Simulation summary

HSE06+D3(BJ) gives C14H10Cl4FeO2S7 (space group #2) a net moment of 0.13 μB/atom.

PET-OMAD-S (machine-learned potential) predicts that Hf2Ir intermetallic (space group #140) has an energy of formation of -0.67 eV/atom.

rMS-RPBEl gives strontium hafnium molybdenum oxide (Sr2HfMoO6) (space group #225) (remark: doubtful: a missing or small moment may come from starting with too little spin, or none) an energy of formation of -2.66 eV/atom.

rev-vdW-DF2 predicts that Sb8Se9 (space group #166) (+2% (0001) biaxial strain, out-of-plane dimension fixed) has an energy relative to the unstrained cell of 7.123 meV/atom and a mean in-plane stress, positive in tension of 2.036 GPa.

DFT-HSE06 predicts that Ta3Hg (space group Pm-3n) (remark: doubtful) has a density of states within about 0.2 eV of the Fermi level of 1.123 states/eV per atom.

DFT-PBEsol gives vanadium silicide (VSi) (space group #198) a bulk modulus of 192 GPa.

PBEsol+SOC gives NiCu6Al intermetallic (space group #123) a calculated band gap of 0.00 eV.

DFT-HSE06 gives Ta2TiSi2C5 (space group #156) (P3m1 ordering, 10% unlike pairs) (remark: doubtful: it includes the strain energy of another functional's geometry) an energy of formation of -0.10 eV/atom.